Simulation summary

## orthorhombic Zr5Al2Sn (Fmmm)
PBEsol results
mean density of states in a window of roughly ±0.4 eV centred on E_F: 1.176 states/eV per atom

## tetragonal RuCo2Ni (P4/mmm), neutral O interstitial defect, 32-atom cell
r²SCAN results
mean density of states in a window of roughly ±0.4 eV centred on E_F: 0.791 states/eV per atom
spin polarization near the Fermi level: -30.09 %
net spin magnetization integrated over the cell: 49.72 Bohr magnetons
largest atomic spin magnetic moment: 2.129 Bohr magnetons

## cubic BaPdGa (P2_13)
vdW-DF3-opt2 results
mean density of states in a window of roughly ±0.4 eV centred on E_F: 0.682 states/eV per atom

## monoclinic W4Te7S (Pm)
rVV10 results
mean density of states in a window of roughly ±0.4 eV centred on E_F: 0.293 states/eV per atom
alloy formation enthalpy from the Pmn21 parent compounds WTe2 and WS2: 35.55 meV/atom

## rhombohedral Ca2BiS (R-3m), substitutional O on the S site, 1 in 7
LDA results
mean density of states in a window of roughly ±0.4 eV centred on E_F: 0.185 states/eV per atom

## orthorhombic Ti3GaC (Cmcm)
PBEsol results
mean density of states in a window of roughly ±0.4 eV centred on E_F: 0.677 states/eV per atom

## D03 Fe3Ga, substitutional As on the Fe site (next to 4 Fe and 4 Ga), 1 in 24
PBEsol results
mean density of states in a window of roughly ±0.4 eV centred on E_F: 0.887 states/eV per atom
spin polarization near the Fermi level: -27.72 %
largest atomic spin magnetic moment: 2.416 Bohr magnetons

## rhombohedral CuRh5Al9 (R3)
SOGGA11 results
mean density of states in a window of roughly ±0.4 eV centred on E_F: 0.434 states/eV per atom
alloy formation enthalpy from the P-3m1 parent compounds Cu2Al3 and Rh2Al3: -48.18 meV/atom

## trigonal Hf5ZrC4N2 (P3m1), substitutional Cl on the C site (site 1 of 4), 1 in 16
HSE06 results
mean density of states in a window of roughly ±0.4 eV centred on E_F: 0.155 states/eV per atom

## trigonal ScZrN (P3m1), substitutional P on the N site, 1 in 9
HSE06 results
mean density of states in a window of roughly ±0.4 eV centred on E_F: 0.466 states/eV per atom

## Sc2Co3Al (P63/mmc)
HSE06 results
mean density of states in a window of roughly ±0.4 eV centred on E_F: 0.610 states/eV per atom

## orthorhombic MnCo5Ga6 (Immm), neutral Mn antisite on the Co site (site 1 of 3), 24-atom cell
r²SCAN results
mean density of states in a window of roughly ±0.4 eV centred on E_F: 0.472 states/eV per atom
spin polarization near the Fermi level: -8.85 %
net spin magnetization integrated over the cell: 15.93 Bohr magnetons
largest atomic spin magnetic moment: 3.287 Bohr magnetons

## B2 NiMn (Pm-3m), substitutional Ag on the Mn site, 1 in 16
r2SCAN+rVV10 results
mean density of states in a window of roughly ±0.4 eV centred on E_F: 0.437 states/eV per atom
spin polarization near the Fermi level: -28.44 %
net spin magnetization integrated over the cell: 71.55 Bohr magnetons
largest atomic spin magnetic moment: 3.852 Bohr magnetons

## monoclinic Mn4OsSi (P2/m)
HSE06 results
mean density of states in a window of roughly ±0.4 eV centred on E_F: 0.557 states/eV per atom
spin polarization near the Fermi level: -29.21 %
largest atomic spin magnetic moment: 3.811 Bohr magnetons

## monoclinic BaYMnS4 (P2_1/m)
HSE06 results
mean density of states in a window of roughly ±0.4 eV centred on E_F: 0.068 states/eV per atom
spin polarization near the Fermi level: 99.50 %
largest atomic spin magnetic moment: 3.654 Bohr magnetons

## hexagonal Zr5Al3N (P6_3/mcm)
PBEsol results
mean density of states in a window of roughly ±0.4 eV centred on E_F: 0.712 states/eV per atom

## monoclinic Hf3Cu6Ga5 (C2/m), neutral vacancy on the Ga sublattice (5-fold site), 28-atom cell
r2SCAN+SOC results
mean density of states in a window of roughly ±0.4 eV centred on E_F: 0.420 states/eV per atom

## monoclinic CaYSc2Se4 (P2/m)
r2SCAN+SOC results
mean density of states in a window of roughly ±0.4 eV centred on E_F: 0.502 states/eV per atom

## FeNi7 (I4/mmm), neutral Ni vacancy (next to 2 Fe and 10 Ni), 32-atom cell
PBEsol results
mean density of states in a window of roughly ±0.4 eV centred on E_F: 1.185 states/eV per atom
spin polarization near the Fermi level: -56.58 %
net spin magnetization integrated over the cell: 27.99 Bohr magnetons
largest atomic spin magnetic moment: 2.864 Bohr magnetons

## tetragonal LaRu4B4 (P4_2/n), substitutional Ca on the La site, 1 in 4
HSE06 results
mean density of states in a window of roughly ±0.4 eV centred on E_F: 0.418 states/eV per atom

## tetragonal VNbMo2O10 (P4mm), neutral vacancy on the O sublattice (next to 1 Mo and 1 V), 28-atom cell
PBEsol results
mean density of states in a window of roughly ±0.4 eV centred on E_F: 0.302 states/eV per atom
spin polarization near the Fermi level: 10.00 %
net spin magnetization integrated over the cell: 2.367 Bohr magnetons
largest atomic spin magnetic moment: 0.793 Bohr magnetons

## D022 VAl3, substitutional Sr on the vanadium site, 1 in 9
BEEF-vdW results
mean density of states in a window of roughly ±0.4 eV centred on E_F: 0.350 states/eV per atom

## La2Cu2P3 (P-1), S substituting for P (8-fold site), 1 in 12
LDA results
mean density of states in a window of roughly ±0.4 eV centred on E_F: 0.280 states/eV per atom

## cubic VNi3Se4 (P-43m)
AM05 results
mean density of states in a window of roughly ±0.4 eV centred on E_F: 0.879 states/eV per atom

## rhombohedral Al4Hf2ZrC6 (R3m), substitutional Sn on the Al site (site 3 of 4), 1 in 16
vdW-DF-cx results
mean density of states in a window of roughly ±0.4 eV centred on E_F: 0.131 states/eV per atom

## tetragonal Pd9CuZn2 (P4/mmm)
r2SCAN-L results
mean density of states in a window of roughly ±0.4 eV centred on E_F: 0.845 states/eV per atom

## orthorhombic Y2IrRh3Ge4 (C222), substitutional Pb on the Ge site (next to 1 Ge and 4 Rh), 1 in 12
rev-vdW-DF2 results
mean density of states in a window of roughly ±0.4 eV centred on E_F: 0.452 states/eV per atom

## Ta8Ag3Au (P1)
HSE12s results
mean density of states in a window of roughly ±0.4 eV centred on E_F: 0.668 states/eV per atom

## rhombohedral MnFeIrAl (R3m), substitutional Pt on the Fe site, 1 in 8
optB86b-vdW results
remark: doubtful
mean density of states in a window of roughly ±0.4 eV centred on E_F: 0.683 states/eV per atom
spin polarization near the Fermi level: 4.01 %
net spin magnetization integrated over the cell: 0.159 Bohr magnetons
largest atomic spin magnetic moment: 2.930 Bohr magnetons

## tetragonal Sc5InAl2 (I4/mcm), neutral In antisite on the Sc site (12-fold site), 32-atom cell
r²SCAN results
mean density of states in a window of roughly ±0.4 eV centred on E_F: 0.907 states/eV per atom

## tetragonal LaIrSbO (P4/nmm), neutral Sb antisite on the Ir site, 32-atom cell
LDA results
mean density of states in a window of roughly ±0.4 eV centred on E_F: 0.312 states/eV per atom

## trigonal Mg3RhPt2 (P-3m1), neutral vacancy on the Pt sublattice (site 2 of 3), 48-atom cell
rev-vdW-DF2 results
mean density of states in a window of roughly ±0.4 eV centred on E_F: 0.291 states/eV per atom